Calculated properties

DFT (PBEsol) gives a carbon-for-nitrogen substitution (CN) in CaNiN in P4₂/mmc, no. 131 (1 in 8) an energy of substitution of 2.12 eV.

r2SCAN+SOC predicts that a zinc-for-aluminum substitution (Zn_Al) (site 2 of 2) in D022 VAl₃ (1 in 27) has an energy of substitution of 0.41 eV.

MACE-MPA-0 (machine-learned potential) predicts that Pd substituting for Cu (site 3 of 3) in Ti3Cu4Al in Pmm2 (1 in 16) has an energy of substitution of -0.97 eV.

r2SCAN meta-GGA gives an antimony-for-phosphorus substitution (SbP) in BaSiP₂O₈ in C2/m, no. 12 (1 in 8) (remark: doubtful: the cell isn't fully relaxed) an energy of substitution of 5.71 eV.

DFT (PBEsol) predicts that a germanium-for-aluminum substitution (GeAl) in Sr₂CaPt₇Al₂ in C2/m, no. 12 (1 in 6) has an energy of substitution of 0.75 eV.

r2SCAN meta-GGA gives a gallium-for-silicon substitution (GaSi) (site 3 of 4) in SnSi₂N₄ in Pm, no. 6 (1 in 8) an energy of substitution of 3.95 eV.

PET-OMAD-S (machine-learned potential) gives a titanium-for-rhodium substitution (TiRh) in L12 TaRh₃ (1 in 24) an energy of substitution of 0.29 eV.

HSE06 hybrid DFT gives a cadmium-for-bismuth substitution (CdBi) in Y₃Sc₃RuBi₂ in P31m, no. 157 (1 in 6) an energy of substitution of 1.86 eV.